DFT results

- initially bare cubic TaN(100), then modified (N replaced by O: 10.4 per nm²), recoil ejection of O from the surface, kick along the outward normal to the O atom, which has 2 O-Ta bonds to the surface and is outermost, 0.77 nm² cell at 0 K: r²SCAN+rVV10 on r²SCAN geometries (remark: not checked against measurements) frozen-atom removal energy (to take neutral O far away with every atom frozen) 8.80 eV
- bixbyite In2O3 exposing an adsorbate-free (111) plane, C atom (bonded to 3 H and N; C-N 1.44 Å) of intact adsorbed HfCp(NMe2)3, coverage = 0.56/nm2: PBEsol ΔSCF on r²SCAN+rVV10 geometries (remark: not checked against measurements; at best metastable, as a reacted form is lower) core-level C 1s binding-energy shift (relative to C bonded to 3 H and N in gaseous HfCp(NMe2)3) -0.27 eV